[scalar-relativistic r2SCAN] single gas-phase pair of neutral Rh and Sb atoms, lowest-energy state found, ratio of the interatomic potential to the unscreened nuclear repulsion (remark: not checked against measurements): screening function at an interatomic distance of 1.4 Å = 0.00185, screening function at an interatomic distance of 1.5 Å = 0.00122, screening function at an interatomic distance of 1.6 Å = 0.000759, screening function at an interatomic distance of 1.8 Å = 0.000214, screening function at an interatomic distance of 2 Å = -3.55e-05, screening function at an interatomic distance of 2.2 Å = -0.000129